wurtzite AlN with 16.7% Gd on the cation sublattice, (0001) growth plane, +3% biaxial strain, disorder represented by a single quasi-random Al40Gd8N48 supercell
functional: DFT (PBEsol)
remark: not checked against measurements
longitudinal sound velocity v_33^D: 7.91 km s⁻¹

wurtzite GaN with Sc on 16.7% of the cation sites, (0001) film at -1% biaxial strain, one quasi-random Ga40Sc8N48 cell
functional: r²SCAN+rVV10
remark: not checked against measurements
longitudinal sound velocity v_33^D: 7.77 km s⁻¹

wurtzite GaN with 33.3% Gd on the cation sublattice, stress-free, Ga32Gd16N48 SQS supercell, one configuration
functional: hybrid DFT (HSE06)
remark: not checked against measurements
longitudinal sound velocity v_33^D: 5.91 km s⁻¹

wurtzite Al0.75Sc0.25N with B on 4.17% of the cation sites, stress-free, one quasi-random Al34Sc12B2N48 cell
functional: hybrid DFT (HSE06)
longitudinal sound velocity v_33^D: 9.32 km s⁻¹